First-principles data

SrNi3Ge2 (No. 194), relaxed using the r2SCAN functional by r2SCAN meta-GGA → ρ₀λ product along a (constant mean free path approximation) 9.13 ×10⁻¹⁶ Ω m², product of bulk resistivity and electron mean free path for current along c, with constant mean free path 127 ×10⁻¹⁶ Ω m², ratio λ/⟨σ⟩ of mean free path to direction-averaged conductivity (constant λ) 13.2 ×10⁻¹⁶ Ω m²
hexagonal Pd2Ge, relaxed using the r2SCAN functional by HSE06 hybrid DFT → ρ₀λ product along a (constant mean free path approximation) 20.8 ×10⁻¹⁶ Ω m², product of bulk resistivity and electron mean free path for current along c, with constant mean free path 13.6 ×10⁻¹⁶ Ω m², ratio λ/⟨σ⟩ of mean free path to direction-averaged conductivity (constant λ) 17.7 ×10⁻¹⁶ Ω m²
Pt5Se4 (No. 14), crystal structure from r2SCAN, cell edges b, a, c in order of increasing length by r2SCAN meta-GGA → ratio λ/⟨σ⟩ of mean free path to direction-averaged conductivity (constant λ) 24.0 ×10⁻¹⁶ Ω m²
SrCd2Ge2 (No. 139), relaxed using the r2SCAN functional by HSE06 hybrid DFT → ρ₀λ product along a (constant mean free path approximation) 26.4 ×10⁻¹⁶ Ω m², product of bulk resistivity and electron mean free path for current along c, with constant mean free path 16.2 ×10⁻¹⁶ Ω m², ratio λ/⟨σ⟩ of mean free path to direction-averaged conductivity (constant λ) 21.8 ×10⁻¹⁶ Ω m²
AuSb2 (Pa-3), r2SCAN structure by r2SCAN + spin-orbit coupling → ρ₀ × λ, isotropic constant electron mean free path 17.5 ×10⁻¹⁶ Ω m²
YNi2P2 (No. 139), relaxed using the r2SCAN functional by r2SCAN meta-GGA → ρ₀λ product along a (constant mean free path approximation) 17.5 ×10⁻¹⁶ Ω m², product of bulk resistivity and electron mean free path for current along c, with constant mean free path 12.9 ×10⁻¹⁶ Ω m², ratio λ/⟨σ⟩ of mean free path to direction-averaged conductivity (constant λ) 15.6 ×10⁻¹⁶ Ω m²
HfSb2 (Pnnm), r2SCAN structure, axes c < a < b by r2SCAN + spin-orbit coupling → ρ₀λ product along a (constant mean free path approximation) 167 ×10⁻¹⁶ Ω m², resistivity–mean free path product for transport along b, constant-λ approximation 67.0 ×10⁻¹⁶ Ω m², product of bulk resistivity and electron mean free path for current along c, with constant mean free path 77.3 ×10⁻¹⁶ Ω m², ratio λ/⟨σ⟩ of mean free path to direction-averaged conductivity (constant λ) 88.6 ×10⁻¹⁶ Ω m²
AlB2-type YB2 (P6/mmm), r2SCAN structure by DFT (PBEsol) → ρ₀λ product along a (constant mean free path approximation) 10.3 ×10⁻¹⁶ Ω m², product of bulk resistivity and electron mean free path for current along c, with constant mean free path 14.3 ×10⁻¹⁶ Ω m², ratio λ/⟨σ⟩ of mean free path to direction-averaged conductivity (constant λ) 11.4 ×10⁻¹⁶ Ω m²
Sc3Ni2Si3 (Cmcm), r2SCAN structure, axes a < b < c by HSE06 hybrid DFT → ρ₀λ product along a (constant mean free path approximation) 23.5 ×10⁻¹⁶ Ω m², resistivity–mean free path product for transport along b, constant-λ approximation 25.1 ×10⁻¹⁶ Ω m², product of bulk resistivity and electron mean free path for current along c, with constant mean free path 45.1 ×10⁻¹⁶ Ω m², ratio λ/⟨σ⟩ of mean free path to direction-averaged conductivity (constant λ) 28.7 ×10⁻¹⁶ Ω m²
PtSbSe (P213), r2SCAN structure by r2SCAN meta-GGA → ρ₀ × λ, isotropic constant electron mean free path 21.5 ×10⁻¹⁶ Ω m²
MgIr3Si7 (No. 167), relaxed using the r2SCAN functional by r2SCAN + spin-orbit coupling → ρ₀λ product along a (constant mean free path approximation) 27.5 ×10⁻¹⁶ Ω m², product of bulk resistivity and electron mean free path for current along c, with constant mean free path 30.1 ×10⁻¹⁶ Ω m², ratio λ/⟨σ⟩ of mean free path to direction-averaged conductivity (constant λ) 28.3 ×10⁻¹⁶ Ω m²
LiCu2Ge (Fm-3m) by r2SCAN meta-GGA (remark: not checked against measurements) → ρ₀ × λ, isotropic constant electron mean free path 9.34 ×10⁻¹⁶ Ω m²
Y3PbC (No. 221), relaxed using the r2SCAN functional by DFT (PBEsol) → ρ₀ × λ, isotropic constant electron mean free path 22.0 ×10⁻¹⁶ Ω m²
ordered PtCd0.5Zn0.5 (No. 123), relaxed using the r2SCAN functional by r2SCAN meta-GGA → ρ₀λ product along a (constant mean free path approximation) 12.9 ×10⁻¹⁶ Ω m², product of bulk resistivity and electron mean free path for current along c, with constant mean free path 9.69 ×10⁻¹⁶ Ω m², ratio λ/⟨σ⟩ of mean free path to direction-averaged conductivity (constant λ) 11.6 ×10⁻¹⁶ Ω m²
skutterudite LaRu4Sb12, relaxed using the r2SCAN functional by r2SCAN + spin-orbit coupling → ρ₀ × λ, isotropic constant electron mean free path 38.8 ×10⁻¹⁶ Ω m²
BaAg2Sn2 (No. 139), relaxed using the r2SCAN functional by DFT (PBEsol) → ρ₀λ product along a (constant mean free path approximation) 19.4 ×10⁻¹⁶ Ω m², product of bulk resistivity and electron mean free path for current along c, with constant mean free path 13.1 ×10⁻¹⁶ Ω m², ratio λ/⟨σ⟩ of mean free path to direction-averaged conductivity (constant λ) 16.7 ×10⁻¹⁶ Ω m²
AuCu3-type LaSn3 by r2SCAN + spin-orbit coupling (remark: not checked against measurements; the lattice has imaginary phonons at 295 K in one or more functionals) → ρ₀ × λ, isotropic constant electron mean free path 10.3 ×10⁻¹⁶ Ω m²
YCoAl2 (No. 63), r²SCAN geometry, a < c < b setting by LAK → ρ₀λ product along a (constant mean free path approximation) 10.7 ×10⁻¹⁶ Ω m², resistivity–mean free path product for transport along b, constant-λ approximation 20.0 ×10⁻¹⁶ Ω m², product of bulk resistivity and electron mean free path for current along c, with constant mean free path 13.0 ×10⁻¹⁶ Ω m², ratio λ/⟨σ⟩ of mean free path to direction-averaged conductivity (constant λ) 13.6 ×10⁻¹⁶ Ω m²
SrZnSb2 (Pnma), r2SCAN structure, axes b < c < a by r2SCAN meta-GGA (remark: without dispersion, so weakly bound layers or chains may lie too far apart; its Fermi surface is small, so slight doping could change this greatly) → ρ₀λ product along a (constant mean free path approximation) 424 ×10⁻¹⁶ Ω m², resistivity–mean free path product for transport along b, constant-λ approximation 339 ×10⁻¹⁶ Ω m², product of bulk resistivity and electron mean free path for current along c, with constant mean free path 415 ×10⁻¹⁶ Ω m², ratio λ/⟨σ⟩ of mean free path to direction-averaged conductivity (constant λ) 389 ×10⁻¹⁶ Ω m²
Hf5Rh2In4 (No. 55), geometry optimized at the r²SCAN level, axis convention c < a < b by DFT (PBEsol) → ρ₀λ product along a (constant mean free path approximation) 66.0 ×10⁻¹⁶ Ω m², resistivity–mean free path product for transport along b, constant-λ approximation 160 ×10⁻¹⁶ Ω m², product of bulk resistivity and electron mean free path for current along c, with constant mean free path 15.0 ×10⁻¹⁶ Ω m², ratio λ/⟨σ⟩ of mean free path to direction-averaged conductivity (constant λ) 34.1 ×10⁻¹⁶ Ω m²
CaGa2Al2 (I4/mmm), r2SCAN structure by r2SCAN + spin-orbit coupling → ρ₀λ product along a (constant mean free path approximation) 15.5 ×10⁻¹⁶ Ω m², product of bulk resistivity and electron mean free path for current along c, with constant mean free path 32.4 ×10⁻¹⁶ Ω m², ratio λ/⟨σ⟩ of mean free path to direction-averaged conductivity (constant λ) 18.7 ×10⁻¹⁶ Ω m²
BaOs2P2 (No. 139), relaxed using the r2SCAN functional by LAK → ρ₀λ product along a (constant mean free path approximation) 18.3 ×10⁻¹⁶ Ω m², product of bulk resistivity and electron mean free path for current along c, with constant mean free path 66.9 ×10⁻¹⁶ Ω m², ratio λ/⟨σ⟩ of mean free path to direction-averaged conductivity (constant λ) 24.1 ×10⁻¹⁶ Ω m²
CaAl2Ge2 (No. 164), relaxed using the r2SCAN functional by r2SCAN + spin-orbit coupling (remark: its Fermi surface is small, so slight doping could change this greatly) → ρ₀λ product along a (constant mean free path approximation) 166 ×10⁻¹⁶ Ω m², product of bulk resistivity and electron mean free path for current along c, with constant mean free path 406 ×10⁻¹⁶ Ω m², ratio λ/⟨σ⟩ of mean free path to direction-averaged conductivity (constant λ) 207 ×10⁻¹⁶ Ω m²
LaRh3Si2 (No. 74), geometry optimized at the r²SCAN level, axis convention c < a < b by HSE06 hybrid DFT → ρ₀λ product along a (constant mean free path approximation) 28.9 ×10⁻¹⁶ Ω m², resistivity–mean free path product for transport along b, constant-λ approximation 47.1 ×10⁻¹⁶ Ω m², product of bulk resistivity and electron mean free path for current along c, with constant mean free path 62.3 ×10⁻¹⁶ Ω m², ratio λ/⟨σ⟩ of mean free path to direction-averaged conductivity (constant λ) 41.7 ×10⁻¹⁶ Ω m²